SCAN+rVV10 gives Ge2BiO3 (C2/m, monoclinic) (remark: doubtful: it includes the strain energy of another functional's geometry) a ΔE_f of -1.06 eV per atom.

GGA-PBEsol gives CsK2TlCl4 (P2/m, monoclinic) a ΔE_f of -1.72 eV per atom.